r2SCAN run on SrYPt2 (Amm2), on the lattice of CaYPt2 finished: mean distance to the closest neighbouring atom = 2.861 Å, average distance from the Sr site to its 7 nearest neighbors = 3.006 Å
HSE06 run on tetragonal ordered Ta0.75Nb0.25W (P4/mmm) finished: elastic tensor component C33 = 372.7 GPa, elastic tensor component C44 = 38.25 GPa, VRH Poisson's ratio = 0.402, longitudinal sound speed in the polycrystalline material = 4.413 km s⁻¹, transverse sound velocity v_t of the polycrystalline aggregate = 1.784 km s⁻¹, Debye temperature (elastic) = 235.0 K
r2SCAN run on cubic Cu3 Ni1 (Pm-3m) finished: bulk modulus B = 178 GPa
LDA run on orthorhombic C1 N1 Nb2 Ru2 (Imm2) finished: mean density of states in a window of roughly ±0.2 eV centred on E_F = 0.771 states/eV per atom